Computed values

Within HSE06+SOC, holes in NbO10V3 [P-4m2] is found to have a Seebeck coefficient α for a doping density of 1e+18/cm³ at 300 K of 597 μV K⁻¹, a Seebeck coefficient α for a doping density of 1e+19/cm³ at 300 K of 400 μV K⁻¹, a Seebeck coefficient α for a doping density of 1e+20/cm³ at 300 K of 210 μV K⁻¹ and a Seebeck coefficient α for a doping density of 1e+21/cm³ at 300 K of 67 μV K⁻¹.